Computed values

monoclinic Pb₂Sr₃Ba₃SbGe₃ (C2) | GAM | density of states within about 0.4 eV of the Fermi level: 0.672 states/eV per atom
orthorhombic PdMoTiSi₃ (Amm2) | MACE-MPA-0 (machine-learned potential) | volume: 15 Å³ per atom